Calculated properties

[PET-OMAD-S+D3(BJ) (machine-learned potential)] LaTiTaO6 (Pna21), biaxially strained by -1.5% in the (001) plane: volume = 12.2 Å³/atom